DFT results

## clean W(110) surface, surface W atom (bonded to 10 W, and to N of the adsorbate; 0.1 Å above the adsorbate-free surface's top heavy atom; one of 4 alike) beside the adsorbed product of the step Ta(NMe2)5 → Ta(NMe2)4* + NMe2*, coverage 0.88 per nm²
PBEsol ΔSCF on r²SCAN+rVV10 geometries results
remark: its lab check passed, but had no case like this; the product may have lower forms
W 4f7/2 core-level binding energy relative to EF (calibrated against one experimental peak): 31.29 eV
XPS chemical shift of W 4f7/2 from the substrate component: -0.10 eV